Simulation summary

CrB-type NbB(111); PBE; E<sub>surf</sub> 3.0 J/m²
Pd<sub>2</sub>PtSn<sub>3</sub> (space group No. 194); r2SCAN; theoretical density 10.47 g/cm^3; energy relative to competing phases 5 meV/atom; E<sub>coh</sub> per atom 4.48 eV/atom; density of states at the Fermi level 0.39 per eV per atom
CeBC (space group No. 12); r2SCAN+rVV10; ΔH<sub>f</sub> -0.5 eV/atom
BOF (space group P21/c); r2SCAN+D4; total magnetic moment per atom 0.0 μB/atom
MgCoAs (space group No. 62); PBEsol; ΔH<sub>f</sub> -0.4 eV/atom
ScCo<sub>2</sub>B<sub>2</sub>C (space group No. 139); r2SCAN; total magnetic moment per atom 0.0 μB/atom
MgIn2Se4 (space group R3m); HSE06+D3; theoretical band-gap energy 1.1 eV
WSe<sub>2</sub> with 10^19.3 niobium dopant atoms per cubic centimetre, synthesized at 1100 °C with the anion share set to 0.75; r2SCAN; log10 hole carrier concentration (cm-3) 18.95; solute supersaturation Δμ -1.00 eV